With DFT (r2SCAN), we obtain for an O vacancy with extra H and F, near the a-HfO2/a-InGaZnO4 interface (a-HfO2 side of interface 1, d = 0.0 Å) (remark: one site in one model; shallow levels aren't counted) a lowest-formation-energy charge state across the whole amorphous InGaZnO4 band gap of 2 e. With HSE06 ΔSCF on r2SCAN+rVV10 geometries, we obtain for a surface Zn atom (bonded to 3 O, and to F of the adsorbate; level with the adsorbate-free surface's top heavy atom) beside intact adsorbed MoF6 on bare wurtzite ZnO(10-10) (coverage 0.75 per nm²) (remark: its lab check passed, but had no case like this; its calibration, in a metal, may not carry over; at best metastable, as a reacted form is lower; a bond of the surface opens) an EB(Zn 2p3/2) (adsorbate-free surface E_vac = 0, calibrated to one experimental line) of 1027.01 eV. With PBEsol on r2SCAN geometries, we obtain for vacancy-assisted Zr migration in NbAl3 (space group I4/mmm, #139) (substitutional on the Al site, paired with V_Al) (remark: not checked against measurements) a binding energy of the solute–vacancy pair (positive values mean binding) of 0.15 eV. Calculations on Zn on In's site next to interstitial F in bixbyite In2O3 (space group Ia-3) (charge -1, spin 1/2, on the In site with 6 O at a mean 2.18 Å, about C1 symmetry, nucleus: Zn with 6 O at 2.01 to 2.28 Å, part of the defect, 2.01 Å from the atom with the most spin) with DD-PBE0 on HSE06 geometries yield a ⁶⁷Zn quadrupolar coupling constant CQ of -18.8 MHz and a site spin magnetisation (Voronoi-cell integration) of 0.000 electrons. With r2SCAN with semicore states, we obtain for a Zn atom (bonded to 4 O at 1.91 to 2.08 Å) in amorphous gallium-zinc oxide (1:2 Ga:Zn) (defect-free quenched configuration #6) (remark: such values missed their lab check; a learned potential made the glass) a ⁶⁷Zn C_Q of 22.8 MHz. Calculations on the AbC AbC-stacked SnSSe/SnS2 heterobilayer with SnSSe on top, ordered S-Sn-Se from the bottom (site letters run upward, cations lowercase and anions uppercase, layers constrained to equal in-plane lattice constants) with DFT (LDA) (remark: not checked against measurements) yield a computed bandgap energy of 0.76 eV. Calculations on the etch step (*Si)2(*SiH)Si(NH2) + HBr(g) → (*Si)2(*SiH)SiBr + NH3(g) (HBr replacing NH2) on silicon (100)-(2×1) surface whose dimers each carry one NH2 and one H, with NH2 always on the same side of the row (cell area 1.18 nm²) with HSE06-D3(BJ)//r2SCAN+rVV10 (remark: not checked against measurements; a proton is already shared or passed in the adsorbed state) yield a reactant adsorption energy (negative if bound) of -1.13 eV. With DFT (r2SCAN), we obtain for an extra Nb atom in amorphous Si3N4 (charge 0, mean over cells' lowest sites) (remark: this method missed its lab check; a learned potential made the glass; the guest binds to a flaw of the glass in some cells) a nearest-neighbour distance from Nb of 2.18 angstrom. With PBEsol (partly with r2SCAN force constants) + T-matrix and Boltzmann transport, we obtain for As on O's site in alpha-Al2O3 (space group R-3c) (neutral, 1 unpaired electron, averaged over directions) (remark: the same calculation in r2SCAN missed its lab check; leaves out scattering by the defect's spin or reorientation) a lattice thermal conductivity at 300 K for a defect concentration of 1 × 10¹⁷ cm⁻³ of 36.4 W/m-K, a lattice thermal conductivity at 300 K for a defect concentration of 1 × 10¹⁸ cm⁻³ of 36.2 W/m-K, a lattice thermal conductivity at 300 K for a defect concentration of 1 × 10¹⁹ cm⁻³ of 34.0 W/m-K, a 300 K lattice thermal conductivity at a defect density of 1E20 cm-3 of 24.2 W/m-K and a κL at 300 K with 1 × 10²¹ defects/cm³ of 10.9 W/m-K. With r2SCAN on r2SCAN+rVV10 geometries, we obtain for an O atom (bonded to C; accepting an H bond from O) of intact adsorbed hexafluoroacetylacetone (enol) on bare MgO(100) surface (at a coverage of 0.71/nm²) (remark: at best metastable, as a reacted form is lower; a bond of the surface opens) a Bader effective charge of oxygen in the ground state of -1.20 e, an O Bader charge (core-hole state, incl. hole charge) of -0.70 e and a Bader electron gain ΔN of the adsorbate in response to core ionization (overestimates the transferred charge) of 0.16. Calculations on a Hf atom (bonded to 7 O at 2.06 to 2.27 Å; 3.0 Å from the defect's centre; 2.9 Å into the amorphous HfO2 from the interface) at interstitial H (charge +1; 5.4 Å into the amorphous HfO2 from the interface) in a stack of a-HfO2/ML-MoS2 with HSE06 ΔSCF on HSE06+D3(BJ) geometries (remark: atoms' shifts narrowly missed their lab check; one small model of the interface; the frozen core made Hf's shifts 21% too large in test molecules) yield a change in the same atom's Hf 4f binding energy on introducing the defect of 0.46 eV. Calculations on an O atom (of a hydroxyl; neighbours Ga at 1.96 Å (which has 4 O), In at 2.20 Å (6 O), In at 2.49 Å (6 O); H at 0.982 Å; 0.98 Å from the defect) at interstitial H (charge +1; as a hydroxyl; nearest metals Zn at 2.4 Å, Ga at 2.5 Å, Ga at 2.6 Å, In at 2.8 Å and In at 3.0 Å) in low-density amorphous InGaZnO4 (4.75 g/cm³) (1 eV line broadening, absolute energy scale set by the measured peak of ZnO) with r2SCAN with a full core hole (remark: such values missed their lab check; a learned potential made the glass; includes a lasting rearrangement of the glass) yield an oxygen K-edge XAS onset (0.25 Mb cross-section threshold) of 533.43 eV, a centre of gravity of the oxygen K-edge X-ray absorption spectrum over 528–548 eV of 539.44 eV and an O K-edge NEXAFS peak energy (sole peak) of 538.0 eV.